ordered YHg₀.₇₅Zn₀.₂₅ (space group P4/mmm), at 8 GPa
functional: DFT-r2SCAN
calculated band gap: 0.0 eV

ordered Sc₀.₅Al₀.₅N (space group P2/m)
functional: revM06
calculated band gap: 3.7 eV

Ga₂AlPSb₂ (space group P3m1), -1% biaxial strain in the (10-10) plane
functional: DFT-PBEsol
calculated band gap: 0.0 eV

Cu₂GeO₃ (space group Imm2)
functional: HISS
remark: doubtful
calculated band gap: 2.1 eV

ordered TaGe₀.₅Si₁.₅ (space group P4/nmm), on the lattice of W2GeSi3
functional: AM05
calculated band gap: 0.0 eV
lab value: unstrained TaGe0.5Si1.5 (alloy): band gap 0 eV (metallic, no gap)

B5Bi2As2Sb (space group R3m), +1% biaxial strain in the (0001) plane
functional: DFT-HSE06
calculated band gap: 1.0 eV

scandium oxysulphide (Sc₂O₂S) (space group P-3m1), -3% uniaxial strain along [0001]
functional: GW (G0W0@PBEsol)
calculated band gap: 4.1 eV

ordered Ge₀.₅Si₄.₅C (space group Pmm2), +2.4% uniaxial strain along [100]
functional: HSEsol
calculated band gap: 0.0 eV

intermetallic NbTa₂ (space group Fd-3m)
functional: DFT-r2SCAN
calculated band gap: 0.0 eV

lithium aluminum cobalt oxide Li₂AlCoO₄ (space group P2/m)
functional: DFT-HSE06
calculated band gap: 4.4 eV

intermetallic CoCuAl (space group I4mm), -2.4% uniaxial strain along [110]
functional: HISS
calculated band gap: 0.0 eV

Li6PN (space group P-6m2), 1 + 1 superlattice
functional: DFT-PBEsol
calculated band gap: 0.4 eV

lanthanum zirconium tantalum germanide La₂ZrTaGe₂ (space group Immm)
functional: BEEF-vdW
calculated band gap: 0.0 eV

intermetallic Ti₄MoPd (space group P4/mmm)
functional: vdW-DF3-opt1
calculated band gap: 0.0 eV

intermetallic W₃V (space group Cmcm)
functional: HISS
calculated band gap: 0.0 eV

magnesium beryllium cadmium telluride MgBe₄CdTe₆ (space group P3)
functional: evGW@r2SCAN
calculated band gap: 3.4 eV

Hf₂V₄CN₅ (space group P3m1)
functional: PBEsol+DMFT
calculated band gap: 0.0 eV

SrAg2SiS3Se (space group P1)
functional: rev-vdW-DF2
calculated band gap: 0.5 eV

SrHgAsH (space group P3m1)
functional: QSGW
calculated band gap: 1.1 eV

ordered Cs₀.₅K₀.₅O (space group C2/c)
functional: DFT-HSE06
calculated band gap: 3.6 eV

yttrium aluminum gallium nitride YAl₂GaN₄ (space group Pm)
functional: GW (G0W0@PBEsol)
calculated band gap: 3.3 eV

francium silver sulfide FrAgS (space group Cmcm)
functional: r2SCAN+D3(BJ)
calculated band gap: 2.2 eV

Zr₃S₄Se₂ (space group C2/m)
functional: SG4
calculated band gap: 0.5 eV

gallium bismuth sulfide GaBiS₄ (space group Cmmm)
functional: DFT-HSE06
calculated band gap: 0.0 eV